DD-RSH-CAM gives a Ta(La) center in rhombohedral LaAlO3 a shortest Ta–O bond length, q = +2 of 1.99 Å, a Ta dopant offset from the lattice site at q = +2 of 0.61 Å, a shortest Ta–O bond length, q = +1 of 2.04 Å, a Ta dopant offset from the lattice site at q = +1 of 0.85 Å, a shortest Ta–O bond length, q = 0 of 2.09 Å and a Ta dopant offset from the lattice site at q = 0 of 0.80 Å.
r2SCAN predicts that a Ta(Si) center in HfSiO4 (I4_1/amd) has a shortest Ta–O bond length, q = -4 of 1.96 Å, a Ta dopant offset from the lattice site at q = -4 of 0.46 Å, a shortest Ta–O bond length, q = -5 of 2.00 Å and a Ta dopant offset from the lattice site at q = -5 of 0.50 Å.